Formula & System & Theory & Remark & Result \\
\hline
an isolated pair of neutral N and Zn atoms & lowest electronic state found, relative to the separate atoms & scalar-relativistic LDA & not checked against measurements & pair potential V(r) at r = 1.5 Å 0.430 eV; pair potential V(r) at r = 1.6 Å -0.283 eV; pair potential V(r) at r = 1.8 Å -0.714 eV; pair potential V(r) at r = 2 Å -0.835 eV \\
tin interstitial in amorphous W$_2$C & atom relaxed after insertion at the largest voids, unweighted mean over sites & DFT (r2SCAN) & this method missed its lab check; a learned potential made the glass; single hops understate the barrier to diffusion & single-hop diffusion barrier, easiest hop 3.04 eV; transition-state solution energy for the easiest hop, relative to bulk tin 5.41 eV \\